Simulation summary

Calculations on monoclinic iron tetranitride [No. 12] with r2SCAN yield a per-atom electron population of the occupied Fe(3d) states of 6.5, a band center ε_3d − E<sub>F</sub> of occupied Fe states of -2.46 eV, a per-atom electron population of the occupied N(2p) states of 2.9 and a band center ε_2p − E<sub>F</sub> of occupied N states of -6.74 eV.
Calculations on Cs2SnP4O13 [P-1] with r2SCAN yield a per-atom electron population of the occupied Cs(5p) states of 6.0, a band center ε_5p − E<sub>VBM</sub> of occupied Cs states of -5.27 eV, a per-atom electron population of the occupied Sn(5s) states of 0.6, a band center ε_5s − E<sub>VBM</sub> of occupied Sn states of -8.26 eV, a per-atom electron population of the occupied Sn(5p) states of 0.9 and a band center ε_5p − E<sub>VBM</sub> of occupied Sn states of -5.78 eV.
Calculations on triclinic Fe<sub>2</sub>I<sub>5</sub>Br [No. 1] with r2SCAN+U+rVV10 yield a per-atom electron population of the occupied Fe(3d) states of 6.1, a band center ε_3d − E<sub>VBM</sub> of occupied Fe states of -5.56 eV, a per-atom electron population of the occupied I(5p) states of 5.3, a band center ε_5p − E<sub>VBM</sub> of occupied I states of -1.67 eV, a per-atom electron population of the occupied Br(4p) states of 5.5 and a band center ε_4p − E<sub>VBM</sub> of occupied Br states of -1.84 eV.
With r2SCAN+rVV10, we obtain for monoclinic C<sub>17</sub>H<sub>10</sub>N<sub>4</sub>O<sub>5</sub> [No. 15] a per-atom electron population of the occupied C(2p) states of 2.5, a band center ε_2p − E<sub>VBM</sub> of occupied C states of -5.25 eV, a per-atom electron population of the occupied H(1s) states of 0.6, a band center ε_1s − E<sub>VBM</sub> of occupied H states of -6.55 eV, a per-atom electron population of the occupied O(2p) states of 4.6 and a band center ε_2p − E<sub>VBM</sub> of occupied O states of -3.95 eV.
Calculations on Ba3Ni2Zn4 [C2/m] with r2SCAN yield a per-atom electron population of the occupied Ba(5p) states of 6.0, a band center ε_5p − E<sub>F</sub> of occupied Ba states of -13.98 eV, a per-atom electron population of the occupied Ni(3d) states of 9.1, a band center ε_3d − E<sub>F</sub> of occupied Ni states of -1.36 eV, a per-atom electron population of the occupied Zn(3d) states of 10 and a band center ε_3d − E<sub>F</sub> of occupied Zn states of -7.32 eV.
With r2SCAN, we obtain for rhombohedral Li<sub>2</sub>GeTeO<sub>6</sub> [No. 146] a per-atom electron population of the occupied Te(5p) states of 1.3, a band center ε_5p − E<sub>VBM</sub> of occupied Te states of -4.78 eV, a per-atom electron population of the occupied O(2p) states of 5.0 and a band center ε_2p − E<sub>VBM</sub> of occupied O states of -1.96 eV.
Calculations on trigonal KBiGeTe<sub>3</sub> [No. 156] with r2SCAN+rVV10 yield a per-atom electron population of the occupied K(3p) states of 6.0, a band center ε_3p − E<sub>VBM</sub> of occupied K states of -14.13 eV, a per-atom electron population of the occupied Bi(6s) states of 2.0, a band center ε_6s − E<sub>VBM</sub> of occupied Bi states of -10.51 eV, a per-atom electron population of the occupied Bi(6p) states of 2.5 and a per-atom electron population of the occupied Ge(4s) states of 1.9.
With r2SCAN, we obtain for tetragonal CuAuSb [No. 129] a per-atom electron population of the occupied Sb(5p) states of 3.6 and a band center ε_5p − E<sub>F</sub> of occupied Sb states of -3.82 eV.
With r2SCAN+rVV10, we obtain for orthorhombic TaNi<sub>2</sub>Te<sub>2</sub> [No. 62] a per-atom electron population of the occupied Ni(3d) states of 8.8, a band center ε_3d − E<sub>F</sub> of occupied Ni states of -2.39 eV, a per-atom electron population of the occupied Ta(5d) states of 4.0, a band center ε_5d − E<sub>F</sub> of occupied Ta states of -3.06 eV, a per-atom electron population of the occupied Te(5s) states of 1.8 and a band center ε_5s − E<sub>F</sub> of occupied Te states of -11.83 eV.
With r2SCAN+rVV10, we obtain for triclinic RuW<sub>2</sub>Te<sub>4</sub> [No. 1] a per-atom electron population of the occupied Te(5p) states of 4.2 and a band center ε_5p − E<sub>VBM</sub> of occupied Te states of -3.32 eV.
With r2SCAN+rVV10, we obtain for tetragonal SrBiSb<sub>2</sub> [No. 123] a per-atom electron population of the occupied Bi(6s) states of 1.9, a band center ε_6s − E<sub>F</sub> of occupied Bi states of -10.98 eV, a per-atom electron population of the occupied Bi(6p) states of 3.3, a band center ε_6p − E<sub>F</sub> of occupied Bi states of -2.75 eV, a per-atom electron population of the occupied Sb(5s) states of 1.9 and a band center ε_5s − E<sub>F</sub> of occupied Sb states of -8.96 eV.
With r2SCAN, we obtain for SrMg3Ga2 [Immm] a per-atom electron population of the occupied Ga(4s) states of 1.6, a band center ε_4s − E<sub>F</sub> of occupied Ga states of -6.10 eV, a per-atom electron population of the occupied Ga(4p) states of 3.6 and a band center ε_4p − E<sub>F</sub> of occupied Ga states of -1.71 eV.
With r2SCAN, we obtain for monoclinic K<sub>3</sub>Sr(PO<sub>4</sub>)<sub>2</sub> [No. 12] a per-atom electron population of the occupied K(3p) states of 6.0, a band center ε_3p − E<sub>VBM</sub> of occupied K states of -11.45 eV, a per-atom electron population of the occupied P(3p) states of 1.0, a band center ε_3p − E<sub>VBM</sub> of occupied P states of -4.38 eV, a per-atom electron population of the occupied O(2p) states of 5.1 and a band center ε_2p − E<sub>VBM</sub> of occupied O states of -2.18 eV.
With r2SCAN+rVV10, we obtain for AuNb2Te4 [P3m1] a per-atom electron population of the occupied Au(5d) states of 9.7, a band center ε_5d − E<sub>F</sub> of occupied Au states of -4.24 eV, a per-atom electron population of the occupied Nb(4d) states of 4.4, a band center ε_4d − E<sub>F</sub> of occupied Nb states of -2.17 eV, a per-atom electron population of the occupied Te(5s) states of 1.7 and a band center ε_5s − E<sub>F</sub> of occupied Te states of -11.51 eV.
Calculations on Ta5Ru6Ge [Immm] with r2SCAN yield a per-atom electron population of the occupied Ge(4p) states of 2.9 and a band center ε_4p − E<sub>F</sub> of occupied Ge states of -4.57 eV.
With r2SCAN, we obtain for monoclinic CuAl [No. 8] a per-atom electron population of the occupied Cu(3d) states of 9.7, a band center ε_3d − E<sub>F</sub> of occupied Cu states of -4.01 eV, a per-atom electron population of the occupied Al(3p) states of 2.5 and a band center ε_3p − E<sub>F</sub> of occupied Al states of -4.73 eV.